Calculated properties

According to r2SCAN on HSE06 geometries, an Ir-on-Ga substitution (IrGa) in monoclinic Ga₂O₃ (net charge +1, electron spin 1/2, host Ga site with 6 bonds to O averaging 2.00 Å, symmetry close to Cs) has a N↑ − N↓ summed over all Ga atoms of 0.01 electrons, a N↑ − N↓ summed over all Ir atoms of 0.66 electrons and a N↑ − N↓ summed over all O atoms of 0.33 electrons.

According to r2SCAN on HSE06 geometries, a Mn-on-Ga substitution next to a P-on-N substitution (MnGa–PN) in wurtzite GaN in P6₃mc (net charge +2, S = 1 spin state, roughly trigonal (C_3v)) has a N↑ − N↓ summed over all Ga atoms of 0.11 electrons, a N↑ − N↓ summed over all Mn atoms of 2.05 electrons, a N↑ − N↓ summed over all N atoms of -0.11 electrons and a N↑ − N↓ summed over all P atoms of -0.05 electrons.